Simulation summary

Q: What does ωB97M-V//PBE0-D3(BJ) give for gaseous Rh(thd)3 (thd: 2,2,6,6-tetramethyl-3,5-heptanedionato)?
A: The electronic ground-state spin multiplicity is 1.

Q: What does ωB97M-V//ωB97X-D3(BJ) give for gaseous Hf(OtBu)2 (name: bis(tert-butoxo)hafnium)?
A: The ground state multiplicity M is 1.

Task: estimate the ωB97M-V//ωB97X-D3(BJ) result for gaseous HfMeF (name: fluoro(methyl)hafnium) (remark: the spin-orbit correction may lower a closed shell slightly too much).
Answer: ground state multiplicity M 1

Task: estimate the ωB97M-V//ωB97X-D3(BJ) result for gaseous ReO2F2⁻ (anion of: difluorodioxorhenium).
Answer: ground state multiplicity M 1

Task: estimate the ωB97M-V//ωB97X-D3(BJ) result for gaseous Ir(N2) (name: (dinitrogen)iridium).
Answer: ground state multiplicity M 2

Task: estimate the ωB97M-V//ωB97X-D3(BJ) result for gaseous V(NEtMe)3 (name: tris(ethylmethylamido)vanadium).
Answer: ground state multiplicity M 3

Q: What does ωB97M-V//ωB97X-D3(BJ) give for gaseous Mo(NtBu)(NH2)2 (name: diamido(tert-butylimido)molybdenum) (remark: a ground state's spin is unsure)?
A: The ground state multiplicity M is 1.

Task: estimate the ωB97M-V//ωB97X-D3(BJ) result for gaseous Ru(cyclo[C(CHCH3)CHCHCHCH])(dmpd) (dmpd: 2,4-dimethylpentadienyl).
Answer: multiplicity of the most stable spin state 2

Q: What does ωB97M-V//ωB97X-D3(BJ) give for gaseous ReBr4⁻ (anion of: rhenium tetrabromide)?
A: The ground state multiplicity M is 5.

Q: What does ωB97M-V//ωB97X-D3(BJ) give for gaseous SiMe2(NiPr2)⁺ (cation of: (diisopropylamido)dimethylsilicon)?
A: The ground state multiplicity M is 1.

Task: estimate the ωB97M-V//ωB97X-D3(BJ) result for gaseous ReOF3 (name: trifluorooxorhenium).
Answer: ground state multiplicity M 3

Task: estimate the ωB97M-V//ωB97X-D3(BJ) result for gaseous SiCl2(SMe)⁺ (cation of: dichloro(methanethiolato)silicon).
Answer: ground state multiplicity M 1

Task: estimate the ωB97M-V//ωB97X-D3(BJ) result for gaseous CuCp⁺ (cation of: (cyclopentadienyl)copper).
Answer: ground state multiplicity M 2

Task: estimate the ωB97M-V//ωB97X-D3(BJ) result for gaseous Ru(C2H4)Cp(CO)2.
Answer: multiplicity of the most stable spin state 2

Q: What does ωB97M-V//ωB97X-D3(BJ) give for gaseous GaMe2⁻ (anion of: dimethylgallium)?
A: The ground state multiplicity M is 1.

Q: What does ωB97M-V//ωB97X-D3(BJ) give for gaseous BHBr⁻ (anion of: bromohydridoboron)?
A: The ground state multiplicity M is 1.